First-principles data

When Pb3Si4C5 in P3m1 is calculated with MS-B86bl (remark: doubtful: it includes the strain energy of another functional's geometry), the heat of formation is 1.06 eV/atom.

When tetragonal Au4ZrS4 in #121 is calculated with r2SCAN meta-GGA, the energy at which optical absorption first reaches 10 per micrometre is 1.983 eV, the optical reflectivity at a wavelength of 589 nm is 33.87 %, the index of refraction at 589 nm is 3.647, the extinction coefficient at 589 nm is 0.681, the index of refraction at 193 nm is 2.094 and the extinction coefficient at 193 nm is 1.395.

When tetragonal Mg2PdH4 in #139 is calculated with PET-MAD-S 1.6 (machine-learned potential), the single-crystal elastic constant C44 is 41.94 GPa, the ν_H is 0.230, the speed of sound (longitudinal, polycrystalline) is 5.678 km s⁻¹, the v_t (polycrystal) is 3.362 km s⁻¹ and the θ_D^el is 532.2 K.

When orthorhombic Sr4Pt3P in #25 is calculated with HSE06 hybrid DFT (remark: without LO-TO splitting), the highest phonon wavenumber at q = 0 (without LO–TO splitting) is 324 cm-1.

We ran TM on Sb2AsTe in R-3m (on the lattice of Bi2AsTe) and found that its calculated energy gap is 0.00 eV.

We ran DFT (PBEsol) on ScTaRuIn in P4mm (on the lattice of ScZrRuIn) and found that its density of states within about 0.2 eV of the Fermi energy is 1.032 states/eV per atom and its average electron speed at the Fermi level is 2.171 10⁵ m/s.

When WCo5Pd2 in Fmmm is calculated with DFT-LDA, the net magnetic moment μ is 0.56 Bohr magnetons per atom.

When triclinic C12H16Cl2AgN4O8 in #2 is calculated with rVV10, the density of states within about 0.4 eV of the Fermi energy is 0.066 states/eV per atom, the VRH shear modulus G is 6.45 GPa, the Hill Young's modulus E_H is 17.34 GPa and the ν_H is 0.344.

When rhombohedral zirconium disulphide (ZrS2) in #166 is calculated with rev-vdW-DF2, the single-crystal elastic constant C33 is 34.51 GPa, the single-crystal elastic constant C44 is 3.52 GPa and the ν_H is 0.286.

When tetragonal Zn2InSb2 in #139 ((110)-plane biaxial strain: -2.4%) is calculated with r2SCAN+SOC, the density of states within about 0.2 eV of the Fermi energy is 0.339 states/eV per atom, the strain-induced change in total energy is 1.923 meV/atom and the average in-plane stress (σ_xx + σ_yy)/2 (tensile > 0) is -0.650 GPa.

When triclinic NiAg2Cu2Ir2 in #1 (68% unlike-species pairs, P1 ordering) is calculated with HSE06 hybrid DFT (remark: doubtful: it includes the strain energy of another functional's geometry), the heat of formation is 0.37 eV/atom.

When Sc2MnTeO8 in Cmmm (spins alternating (001) planes) is calculated with r2SCAN meta-GGA, the atomic volume is 11.3 Å³ per atom.

When MnCo4Al2Cd in Pmmm (on the lattice of MnCo4Al2In) is calculated with r2SCAN meta-GGA, the net magnetic moment μ is 0.83 Bohr magnetons per atom.

We ran rVV10 on C20H12N4NiS8 in P-1 (at 2 GPa) and found that its calculated energy gap is 0.00 eV.

We ran WC on tetragonal FeCo3Al2 in #123 and found that its net magnetic moment μ is 0.85 Bohr magnetons per atom.

We ran PET-MAD-S 1.6 (machine-learned potential) on trigonal RbTlAg2Te2 in #164 (remark: without LO-TO splitting) and found that its highest phonon wavenumber at q = 0 (without LO–TO splitting) is 134 cm-1.